germanium (Ge), Be_Ge defect, charge -2; DFT-PBEsol (remark: from a small supercell, whose images affect the defect strongly); nearest-neighbor Be–Ge distance (4 Ge atoms): 2.25 Å
zinc-blende GeSi in #216, Be_Si defect, ordered model, charge -2; DFT-PBEsol; nearest-neighbor Be–Ge distance (4 Ge atoms): 2.23 Å; k_stretch(Be–Ge) for the 4 nearest Ge atoms: 5.6 eV/Å²